DFT results

- Bi3 La4 Sb1 (Pm-3m, No. 221): SCAN computed Eg 0.00 eV